Calculated properties

At the r2SCAN on HSE06 geometries level, the Be_Al–C_N pair in AlN (aluminum nitride) (charge +1, spin 1/2, about Cs symmetry, nucleus: N with 1 C at 1.53 Å, 1 Be at 1.68 Å and 2 Al at 2.02 Å, 1.53 Å from the atom with the most spin) (remark: this charge is never the stable one; in a test radical the isotropic part was over 25% off the all-electron value) shows an isotropic ¹⁴N hyperfine coupling a of 8.14 MHz and an axial ¹⁴N hyperfine coupling b (A∥ = a + 2b) of 6.38 MHz.

According to DD-PBE0 on HSE06 geometries, the Al_Ga–B_Ga pair in GaN (gallium(III) nitride) (charge +1, spin 1/2, about Cs symmetry, nucleus: N with 4 Ga at 1.95 Å, 2.98 Å from the atom with the most spin, mean of 2 alike) has an isotropic ¹⁴N hyperfine coupling a of 3.50 MHz, an axial ¹⁴N hyperfine coupling b (A∥ = a + 2b) of 2.55 MHz, a quadrupole coupling eQVzz/h of ¹⁴N of 0.19 MHz and a net spin on the atom (in its Voronoi cell) of 0.044 electrons.